DFT results

KBiHf2O6 [I-42m]
functional: MACE-MPA-0 (machine-learned potential)
mean atomic volume: 13.8 Å^3/atom

orthorhombic Rb$_{2}$PtS$_{2}$ [Immm, No. 71], uniaxial strain ε = -2.4% along [100]
functional: r2SCAN
remark: doubtful
direction-averaged hole mass m$_{h}$ (harmonic mean): 1.470 m_0